First-principles data

r2SCAN predicts that a (11-20)-oriented NbAuAl surface [P6₃/mmc] (t_film = 6.6 Å) has an electronic density of states near the Fermi level (within about 0.2 eV) of 0.551 states/eV per atom.